First-principles data

formula  system  theory  result
gaseous Sn(OH)(Me-amd)⁻  doublet, rearranged, anion of: (N,N'-dimethylacetamidinato)(hydroxo)tin  ωB97X-D3(BJ)  zero-point energy 3.905 eV
gaseous BHCl  name: chlorohydridoboron  ωB97X-D3(BJ)  zero-point energy 0.274 eV
gaseous MoCl2⁻  sextet, anion of: molybdenum dichloride  ωB97X-D3(BJ)  zero-point energy 0.045 eV
gaseous AlCl2(OH2)⁺  singlet, cation of: aquadichloroaluminium  ωB97X-D3(BJ)  zero-point energy 0.798 eV; ω_min (harmonic) 147 cm-1; highest harmonic vibrational frequency 3804 cm-1